{"compound": "pristine TiN(100)", "system": "reaction NiCp2 → Ni(C5H5)* + C5H5* (NiCp2 = bis(cyclopentadienyl)nickel), 1.16 nm² cell, gas at 10 Pa", "method": "transition-state theory on r2SCAN+rVV10", "remark": "this method missed its lab check on sticking probabilities; from a constrained structure, not a true saddle; the adsorbed molecule has a nearly broken bond; with estimated vibrations", "log10 of the net rate per site in s⁻¹ at 150 °C, ignoring competing reactions": 4.3, "log10 of the net rate per site in s⁻¹ at 250 °C, ignoring competing reactions": 4.2, "log10 of the net rate per site in s⁻¹ at 350 °C, ignoring competing reactions": 4.2, "log10 of the net rate per site in s⁻¹ at 450 °C, ignoring competing reactions": 4.2}
{"compound": "HfO2 (amorphous, bare surface)", "system": "reaction Ru(dmbd)(CO)3 → RuC9H10O3* (in which its C bonds to the surface's O; Ru(dmbd)(CO)3 = tricarbonyl(2,3-dimethylbutadiene)ruthenium), 1.19 nm² cell, gas at 10 Pa", "method": "transition-state theory on r2SCAN+rVV10", "remark": "this method missed its lab check on sticking probabilities; one patch of a glass that a learned potential made; the product can fall back, so it assumes a further step that takes 1 s", "log10 of the net rate per site in s⁻¹ at 150 °C, ignoring competing reactions": 1.8, "log10 of the net rate per site in s⁻¹ at 250 °C, ignoring competing reactions": -1.3, "log10 of the net rate per site in s⁻¹ at 350 °C, ignoring competing reactions": -3.9, "log10 of the net rate per site in s⁻¹ at 450 °C, ignoring competing reactions": -5.7}
{"compound": "W(110) with a (2×1) array of threefold-coordinated O adatoms at a coverage of 0.5 ML", "system": "reaction HfCl4 → HfCl3* + Cl* at a full inhibitor layer of aniline (bound by aniline → C6H6N* + ½ H2; 3.5 per nm²), less one molecule per cell,, 1.70 nm² cell, gas at 10 Pa", "method": "transition-state theory on rev-vdW-DF2//r2SCAN+rVV10", "remark": "not checked against measurements; the product can fall back, so it assumes a further step that takes 1 s; with estimated vibrations", "log10 of the net rate per site in s⁻¹ at 150 °C, ignoring competing reactions": -1.0, "log10 of the net rate per site in s⁻¹ at 250 °C, ignoring competing reactions": -3.4, "log10 of the net rate per site in s⁻¹ at 350 °C, ignoring competing reactions": -5.0}
{"compound": "bare Ru(0001)", "system": "reaction [C5H14NSi]* + HfCp2Me2 → Me* + [C5H14NSi]Hf(C5H5)2Me* (HfCp2Me2 = bis(cyclopentadienyl)dimethylhafnium) at a full inhibitor layer of (dimethylamino)trimethylsilane (bound by SiMe3(NMe2) → SiC5H14N* + ½ H2; 1.9 per nm²), 1.57 nm² cell, gas at 10 Pa", "method": "transition-state theory on rev-vdW-DF2//r2SCAN+rVV10", "remark": "not checked against measurements; from a constrained structure, not a true saddle; the product can fall back, so it assumes a further step that takes 1 s; with estimated vibrations", "log10 of the net rate per site in s⁻¹ at 150 °C, ignoring competing reactions": -16.9, "log10 of the net rate per site in s⁻¹ at 250 °C, ignoring competing reactions": -16.5, "log10 of the net rate per site in s⁻¹ at 350 °C, ignoring competing reactions": -16.2}